{"compound": "Al4NPAs2", "space_group": "I-42m", "method": "GFN1-xTB (tight binding)", "GH [GPa]": 32.90, "Young's modulus E in the Hill approximation [GPa]": 85.85, "elastic stiffness c11 [GPa]": 106.4, "elastic stiffness c12 [GPa]": 60.65, "elastic stiffness c13 [GPa]": 57.05, "elastic stiffness c33 [GPa]": 97.90}
{"compound": "Ag3 Au1 K4 S8 Zr2", "space_group": "C2, no. 5", "method": "r2SCAN", "remark": "doubtful: it includes the strain energy of another functional's geometry", "energy of mixing ΔE_mix (reference states: K2Ag2ZrS4 and K2Au2ZrS4, both in space group C222) [meV/atom]": 0.447}
{"compound": "BaAgF5", "space_group": "P-1", "system": "(001) surface, 7.6 Å film", "method": "r2SCAN+D3(BJ)-ATM", "remark": "doubtful: it includes the strain energy of another functional's geometry", "specific surface energy [J/m2]": 0.3}
{"compound": "Hf1 In1 Pd1", "space_group": "P-62m, no. 189", "method": "PBEsol", "K0 [GPa]": 142}
{"compound": "Ba4 Ce1 Mn3 O12", "space_group": "R-3m, no. 166", "system": "P_O (6-fold site), 1 out of 36", "method": "PBEsol", "remark": "not the ground state", "maximum site-projected spin moment [Bohr magnetons]": 2.315}
{"compound": "Mo1 Nb3 Ru2", "space_group": "P4/mmm, no. 123", "system": "(110) surface plane, t_film = 4.5 Å", "method": "r2SCAN", "average distance from each atom to its closest neighbor [angstrom]": 2.571, "extent of the slab's atomic coordinates along the surface normal [angstrom]": 2.213, "shortest interatomic contact [angstrom]": 2.546}
{"compound": "BaCu2Si", "space_group": "Pmmn", "system": "(010) surface, 13.1 Å film", "method": "PBEsol", "specific surface energy [J/m2]": 1.0}
{"compound": "Mo1 Sb1 Ti2", "space_group": "P4/mmm, no. 123", "system": "(110) surface plane, t_film = 12.0 Å", "method": "optB88-vdW", "vacuum work function [eV]": 4.6}
{"compound": "TiCoP", "space_group": "Pnma", "system": "(010) surface, 7.0 Å film", "method": "LDA", "remark": "doubtful: it includes the strain energy of another functional's geometry", "specific surface energy [J/m2]": 3.2}
{"compound": "MnCo2Al", "space_group": "Fm-3m", "system": "Pt substituting for Co, 1 in 16", "method": "PBEsol+DMFT", "largest paramagnetic-state d-shell local moment at long times [Bohr magnetons]": 3.277, "largest unscreened (instantaneous) d-shell local moment [Bohr magnetons]": 3.490}
{"compound": "Hf1 Mo1 Zn1 Zr1", "space_group": "F-43m, no. 216", "system": "neutral H_i, 32-atom simulation cell, with respect to the elemental phases", "method": "r2SCAN", "E_form [eV]": -0.3}
{"compound": "Cs3 Ga1 P2", "space_group": "P2_1/c, no. 14", "system": "Si_Ga (site 1 of 2), 1 out of 8", "method": "PBEsol", "total magnetic moment per cell [Bohr magnetons]": 1, "maximum site-projected spin moment [Bohr magnetons]": 0.119}
{"compound": "Ga1 In2 La3", "space_group": "P-3m1, no. 164", "system": "(10-10) surface plane, t_film = 4.7 Å", "method": "LDA", "mean density of states in a window of roughly ±0.2 eV centred on EF [states/eV per atom]": 1.207}
{"compound": "Co5PdNi6", "space_group": "Cmmm", "method": "r2SCAN+rVV10", "mean density of states in a window of roughly ±0.4 eV centred on EF [states/eV per atom]": 0.872, "spin polarisation of the electronic states near the Fermi level [%]": -69.54, "maximum site-projected spin moment [Bohr magnetons]": 2.078}
{"compound": "B1 Cu1 O2", "space_group": "I-42d, no. 122", "system": "(110) surface plane, t_film = 12.2 Å", "method": "LDA", "remark": "doubtful: it includes the strain energy of another functional's geometry", "specific surface energy [J/m2]": 0.9}
{"compound": "H3 Li1 Mg1", "space_group": "R-3, no. 148", "system": "Cd_Li, 1 out of 8", "method": "r2SCAN", "lattice parameter a [angstrom]": 5.035, "c [angstrom]": 13.45, "average distance from the dopant site to its 6 nearest neighbors [angstrom]": 2.239, "volumetric strain based on volume per atom [%]": 3.663}